Calculated properties

compound, case, method, remark, isotropic component of the tin-119 hyperfine tensor [MHz], anisotropic ¹¹⁹Sn hyperfine coupling constant b (A∥ = a + 2b) [MHz]
rutile SnO₂, "point defect Cr_Sn, charge -1, spin 3/2, about D2h symmetry, nucleus: Sn with 6 O at 2.04 to 2.09 Å, 3.68 Å from the atom with the most spin, mean of 4 alike", HSE06, the isotropic part lacks core polarization, -18.9, -1.07